{"formula": "2H-aluminum nitride", "case": "lithium replacing aluminum, charge state -2", "xc": "DFT-r2SCAN", "remark": "such values missed their lab check", "N 1s binding-energy shift from the defect-free crystal in the initial-state approximation (average of 3 atoms 2.0 Å from the defect center) [eV]": -2.11, "initial-state ΔBE(N 1s) vs. defect-free crystal (single atom at r = 2.1 Å from defect center) [eV]": -1.98}
{"formula": "the product complex of the gas-phase reaction SiCl3(CH2CH2CH3) + Si(OSiH3)3 → SiCl2(CH2CH2CH3) + SiCl(OSiH3)3", "case": "doublet; second reactant: a molecular model of an E′ centre, which is a threefold Si with an unpaired electron; surface modeled: silica", "xc": "ωB97X-D3(BJ)", "entropy relative to the separated reactants at 298 K and 1 bar [J/(mol K)]": -200.7, "net Hirshfeld charge on the first reactant moiety [e]": -0.03, "net spin population on the first reactant fragment": 0.90}
{"formula": "P2* → 2 P* on Ir(211)", "xc": "non-spin-polarized r2SCAN+rVV10//rev-vdW-DF2", "remark": "the same calculation in rev-vdW-DF2 missed its lab check; these minima needn't be the lowest", "forward Eb with the local minimum just ahead of the TS on the path as initial state [eV]": 0.063, "ETS − E(local minimum just after the TS) [eV]": 0.632}
{"formula": "a Si dangling bond (backed by two Si and one O) near the interface of HfSiO4 on Si(001)", "case": "0.7 Å into the Si from interface 1, the upper (001) face of Si against HfSiO4, Fermi level at the VBM of Si, against H2 molecules", "xc": "DFT-r2SCAN", "remark": "one site in one model; not checked against measurements", "formation energy of the charge state +1 defect from the hydrogen-passivated site [eV]": 1.18, "formation energy of the charge state 0 defect from the hydrogen-passivated site [eV]": 1.23, "formation energy of the charge state -1 defect from the hydrogen-passivated site [eV]": 2.03}
{"formula": "gaseous Si(OH)(OMe)3", "case": "name: hydroxytrimethoxysilane", "xc": "ωB97M-V//ωB97X-D3(BJ)", "remark": "not checked against measurements", "first vertical ionization energy [eV]": 10.53, "adiabatic ionization potential [eV]": 9.69}
{"formula": "reaction 9/2 [Cu(Me-amd)]2(g) + 13 Al(CH3)3(g) → Cu9Al4(s) + 9 Al(Me-amd)(CH3)2(g) + 21 CH3(g)", "case": "Me-amd: N,N'-dimethylacetamidinate", "xc": "optB88-vdW//rev-vdW-DF2", "remark": "this method missed its lab check, putting depositions too far uphill", "ΔE_rxn (electronic) [eV]": 16.90, "reaction free energy ΔG(T = 200 °C, pi = 1 bar for each gas) [eV]": 6.75, "reaction free energy ΔG(T = 300 °C, pi = 1 bar for each gas) [eV]": 4.97, "reaction free energy ΔG(T = 400 °C, pi = 1 bar for each gas) [eV]": 3.20}
{"formula": "hydrolytic scission of the Si–Si bond of the silicon model cluster SiH(SiH3)2-SiH3 in water with F⁻ assistance", "case": "3 added explicit waters, c(etchant) = 1 mol/L, along the associative path", "xc": "ωB97M-V/SMD//B3LYP-D4", "remark": "this method missed its lab check", "ΔG‡(25 °C, largest rise from reactants or any earlier minimum) [kJ mol⁻¹]": 123.0, "log10(k_Eyring/s⁻¹) per bond at 25 °C with 1 mol/L etchant": -8.8, "log_10 of the second-order transition-state theory rate constant per bond in M⁻¹ s⁻¹ (25 °C, dilute limit)": -8.8}
{"formula": "the reaction Sc(Me-amd)3* → Sc(Me-amd)2* + Me-amd* on Al/Sc-terminated Al3Sc(111)", "case": "Me-amd: N,N'-dimethylacetamidinate", "xc": "harmonic transition-state theory on rev-vdW-DF2", "remark": "this method missed its lab check on barriers", "log10 of the forward rate constant in s⁻¹ at 200 °C": 10.2, "log10 of the forward rate constant in s⁻¹ at 300 °C": 10.6, "log10 of the forward rate constant in s⁻¹ at 400 °C": 10.8, "log10 of the reverse rate coefficient in s⁻¹ per surface site at 300 °C, for unit coverages of the reacting species": 6.8, "log10 of the reactive sticking coefficient at 300 °C": 0.0}